Simulation summary

| crystal | symmetry | functional | remark | calculated band gap [eV] |
|---|---|---|---|---|
| C5H10F2N2 | #15 | hybrid DFT (HSE06) | - | 6.80 |
| FeLaGeN | #129 | hybrid DFT (HSE06) | - | 0.00 |
| In4GeSe4 | #205 | r2SCAN+rVV10 | - | 1.16 |
| C15H11NO4 | #2 | r2SCAN+rVV10 | - | 2.89 |
| PaMo4O12 | I4/mmm | hybrid DFT (HSE06) | - | 0.00 |
| C18H14N2O4S | #2 | hybrid DFT (HSE06) | - | 3.94 |
| SrCs2Br2Cl2 | #139 | r2SCAN+rVV10 | - | 5.12 |
| W5Nb2Ta4 | #2 | DFT (r2SCAN) | - | 0.00 |
| CuGdCaSeS2 | #63 | hybrid DFT (HSE06) | - | 2.05 |
| Sm4Si2O7S3 | #141 | hybrid DFT (HSE06) | 4f levels left out | 3.60 |
| AlIr2Sr2 | #15 | DFT (r2SCAN) | - | 0.00 |
| C12H8AgN3O3S | #2 | hybrid DFT (HSE06) | - | 3.17 |